crystal & system & functional & remark & result \\
\hline
monoclinic hafnia & Ru interstitial (Ru_i), net spin 2 μB at charge +2 and 1 μB at charge +1 & DD-r²SCAN & the spin is unsure; such values missed their lab check & luminescence band width at 0 K for capture of an electron by the defect with charge +2 0.52 eV \\
gaseous Y(dmae)3 & dmae: 2-dimethylaminoethoxo & PBE0-D3(BJ) & - & permanent electric dipole moment 3.15 D; HOMO energy level -6.24 eV; computed HOMO/LUMO gap, ΔEH-L 5.91 eV; E_ZPVE 1137.6 kJ mol⁻¹; S°_298 671 J/(mol K); strongest IR band position (harmonic) 2969 cm^-1 \\
interstitial Ru in amorphous Ta2O5 & mean over cells' lowest sites & r2SCAN & not checked against measurements; a learned potential made the glass & ε(+3/+4) − Ev 1.44 eV; ε(+2/+3) − Ev 2.01 eV; ε(+1/+2) − Ev 2.51 eV; ε(0/+1) − Ev 2.61 eV \\
gas-phase dissociative ionization e⁻ + Si(NMe2)2(NEtMe) → Si(NMe2)2⁺ + NEtMe + 2 e⁻ & - & ωB97M-V//ωB97X-D3(BJ) & not checked against measurements & thermodynamic energy threshold E_thr at 0 K 9.41 eV \\
substitutional Hf on the Al site at the 180° domain wall lying in the (21-30) plane of wurtzite AlN & an IDB* with a kink every 2½ cells, whose step moves those kinks, charge +1, one defect per 82 Å² of wall & PBEsol on r²SCAN+rVV10 geometries & not checked against measurements; uncorrected for its images' field, which can attract the wall & energy of attraction between the defect and the domain wall (negative if they repel) 0.046 eV; absolute energy difference between the two domains 0.000 eV \\
Y,Ce-codoped polar orthorhombic (Pca2_1) Hf0.5Zr0.5O2 with Y on 6.25% and Ce on 3.12% of the cation sites and compensating vacancies on 1.56% of the O sites & stress-free, one quasi-random Zr15Hf14Y2CeO63 cell & r2SCAN & - & orientationally averaged static dielectric constant, clamped cell 24.4; clamped static relative permittivity along a (long axis) 21.1; strain-clamped static dielectric constant εbb 25.7; static dielectric tensor component ε33 at fixed strain, with 3 along the polar axis c 26.3 \\
monoclinic ZrO2(-111), hydroxylated (4.5 bridging OH per nm²) & MoO2Br2 adsorbed, 1.33 nm² cell, gas at 10 Pa & transition-state theory on optB88-vdW//r²SCAN+rVV10 & not checked against measurements; includes a rearrangement of the surface; the adsorbed molecule has a nearly broken bond & lg θeq for molecular adsorption at 250 °C, with no reactions considered 0.0 \\
the first intermediate in the aqueous cleavage of the Ge-O bond of Ge(OH)3-OH by H2O2 (keeping its O-O bond) & 3 further explicit waters, etchant at 1 mol/L, associative path; at this point: adduct & ωB97M-V/SMD//B3LYP-D4 & - & Wiberg bond index of the Ge–O bond to the leaving group 0.55; intrinsic atomic orbital (IAO) charge on the Ge center 1.72 e; leaving-oxygen IAO charge -0.82 e \\
InGaZnO4 in the amorphous state & O atom (bonded to 3 In at 2.06 to 2.13 Å), defect-free, quenched sample 7 & HSE06 on r²SCAN geometries & such values missed their lab check; a learned potential made the glass; the sign means little, as η is near 1 & ¹⁷O quadrupolar coupling constant C_Q 5.08 MHz \\
gaseous triisopropylgallium (Ga(iPr)3) & C atom (bonded to H, 2 C and Ga; one of 3 alike), isolated molecule & HSE06 ΔSCF on r²SCAN+rVV10 geometries & its lab check passed, but lacked some of these elements & C 1s core-electron binding energy (CEBE) relative to vacuum after calibration to a single measured line 289.48 eV; C 1s CLS relative to C coordinated to 4 H in an isolated CH4 molecule -1.36 eV \\
anatase TiO2 supercell of 8 formula units with 1 Sc and 1 Sb substituting for Ti & lowest arrangement found, stress-free, space group Cm, the ideal anatase cell's axes a ≤ b & r²SCAN+rVV10 & this method missed its lab check; the cell is polar, so this may be a frozen ferroelectric's response & wavenumber of the soft transverse optical phonon polarised along a 44 cm^-1; frequency of the soft mode polarized along b 56 cm^-1; polar soft-mode frequency ωSM along c 324 cm^-1; proportion of the ionic dielectric response along a arising from the soft phonon 0.62; soft-mode share of the b-axis lattice permittivity 0.27; soft-mode fraction of the ionic dielectric tensor component ε_ion,cc 0.18 \\
CCHCCHCO* dissociation into CHCCHC* and CO* on Co(0001) & - & r²SCAN+rVV10//rev-vdW-DF2 & the same calculation in rev-vdW-DF2 missed its lab check; its magnetic state may differ from rev-vdW-DF2's & transition-state energy relative to the adsorbed reactant 0.69 eV \\